Q: What does PBE give for a sheet of Sn3PbSe4 (remark: doubtful: it includes the strain energy of another functional's geometry)?
A: The energy of mixing from SnSe and PbSe as such sheets is 1.612 meV/atom.